Simulation summary

| formula | case | method | remark | result |
|---|---|---|---|---|
| amorphous In-Zn-O with In:Zn = 1:2 | Zn atom (bonded to 4 O; 3.53 Å from the defect) at two interstitial H from a split H2 (charge 0; as one H on metal and a hydroxyl; the metals nearest to either H are Zn at 1.6 Å, Zn at 2.4 Å, Zn at 2.4 Å, Zn at 2.5 Å and In at 2.6 Å) | LAK on r2SCAN geometries | such values missed their lab check; a learned potential made the glass | ⁶⁷Zn quadrupole coupling C_Q (eQV_zz/h) -26.8 MHz |
| InGaZnO$_{4}$ in the amorphous state | reaction Zn-O + CH3OH → Zn-OCH3 + H-O of one molecule with one Zn-O bond, final (product) state at a representative Zn–O bond (1.95 Å), attacked Zn environment 4 O, leaving O environment 2 Zn + 2 In at 93°, 93° and 127° to the bond | r2SCAN+rVV10 | a learned potential made the glass; other bonds change too; the molecule falls apart with no barrier; the attacked bond doesn't fully break | distance of the departing oxygen atom from the attacked zinc atom 2.04 angstrom; r(Zn_attacked–O_molecule) 2.07 angstrom; distance between the attacking molecule's oxygen and the transferring hydrogen 3.35 angstrom; separation between the departing oxygen and the hydrogen being transferred 1.01 angstrom |
| rearranged fluorinated (0001) surface of hexagonal La$_{2}$O$_{3}$, with F, after uptake of 6.7 HF per nm² | A = 1.20 nm² per surface cell | r2SCAN+rVV10 | a rebuilt layer, which a real surface needn't reach; from a provisional projection | ICOHP(H-O), mean for added H bonded to 1 O -9.36 eV; ICOBI-derived mean bond order of H–O bonds formed by added H having 1 O in the first coordination shell 0.80 |
| Sn-doped orthorhombic Pbcn HfO$_{2}$ with 6.25% of cation sites doped | -2% biaxial strain relative to the polar phase's (001) plane, lowest-energy orientation for this phase, one Hf$_{30}$Sn$_{2}$O$_{64}$ SQS cell | HSE06 on r2SCAN+rVV10 geometries | not checked against measurements | computed band-gap energy (counting any defect levels) 6.2 eV |
| water-induced Si–O bond rupture facilitated by aqueous NH$_{3}$ in the organosilicate low-k model compound Si(CH$_{3}$)$_{2}$(OH)-OSi(OH)$_{3}$ | 1 M etchant, 3 more waters treated explicitly, associative channel | r2SCAN-D4/SMD//B3LYP-D4 | this method missed its lab check; the change with temperature is unreliable | log10(k$_{Eyring}$/s⁻¹) per bond at 80 °C with 1 mol/L etchant -1.1 |
| reaction Zr(CH3CH(CH2)CH3)Br3* + H* → ZrBr3* + CH3CH(CH3)CH3* on Al-terminated D023-ZrAl3(110) | - | harmonic transition-state theory on r2SCAN+rVV10//rev-vdW-DF2 | the same calculation in rev-vdW-DF2 missed its lab check on barriers | log10 of the forward rate constant in site⁻¹ s⁻¹ at 200 °C and unit coverages 4.8; log10 of the forward rate constant in site⁻¹ s⁻¹ at 300 °C and unit coverages 6.3; log10 of the forward rate constant in site⁻¹ s⁻¹ at 400 °C and unit coverages 7.4; log10 of the site-normalized backward rate constant in s⁻¹ at unit coverages, 300 °C 7.4 |
| amorphous In-Zn-O with In:Zn = 1:3 | O atom (bonded to 1 In and 3 Zn; 3.00 Å from the defect) at interstitial H (charge -1; as H on metal; nearest metals Zn at 1.6 Å, Zn at 1.7 Å, Zn at 2.8 Å, Zn at 3.1 Å and Zn at 3.2 Å) | DFT (r2SCAN) | not checked against measurements; a learned potential made the glass; usually not the lowest form at this charge; includes a lasting rearrangement of the glass; without the cell's charged background, about 0.2 eV higher per unit of positive charge; with the core hole its sign may differ | O 1s binding energy shift in the initial-state approximation, relative to the O mean in the pristine film 0.26 eV; change in the atom's initial-state O 1s binding energy on introducing the defect -0.18 eV |
| hydroxylated (0001) surface of α-Al$_{2}$O$_{3}$ at a bridging OH coverage of 15.3 nm⁻² | band of the rock of CH2 bonded to C and Ru (mixed with the twist of CH2 bonded to C and Ru; rock of CH3 bonded to C; the highest in wavenumber of 3 such; one mode per cell) at the reacting site after the step Ru(dmbd)(CO)3 → Ru(dmbd)(CO)2* + CO (dmbd = 2,3-dimethylbutadiene), A$_{cell}$ = 1.4 nm² | rev-vdW-DF2 | not checked against measurements; the product may have lower forms | integrated IR absorption intensity per cell, polarised along the surface normal 0.0 km/mol |